First-principles data

We ran r2SCAN+rVV10//rev-vdW-DF2 on cleavage of SiHCl3* into SiHCl2* + Cl* on a NiSi2(111) slab terminated by Si and pre-covered by 5.2 CH2CHCH2 per nm² (surface cell area 1.15 nm²) (remark: not checked against measurements; the surface itself rearranges; the layer has a lower arrangement that the search missed; the search may have missed a lower arrangement of the layer) and found that its energy of reaction with all species adsorbed separately is 0.04 eV.
We ran PBEsol + Kubo-Greenwood on random substitution of copper by zirconium in copper (Fm-3m) (mean over directions with stationary atoms, 12.0 defects for every 100 sites of the host lattice) and found that its electrical resistivity in the T → 0 limit is 113 uOhm cm and its ρ_res/c (c = defect concentration) is 9.4 μΩ cm per % of sites.
We ran RPBE-D3//r2SCAN+rVV10 on AlEt3 adsorbed on bare β-Si3N4(0001) (coverage 0.67 per nm², reacted: split into Al (on N) and 3 × C2H5 (on Si), 3 Al-C bonds opened) (remark: not checked against measurements; counts from the monomer, though the vapour can be largely dimers; the surface is metastable, as it has a lower form; other products may be lower) and found that its energy change on reactive adsorption of the gas-phase molecule (negative if exothermic) is -7.38 eV.
We ran HSE06 on r2SCAN geometries on an additional cobalt atom in the amorphous Si4O5N2 matrix (ε_F = E_g/2, referenced to the VBM) (remark: not checked against measurements; a learned potential made the glass) and found that its equilibrium charge state is 1 e.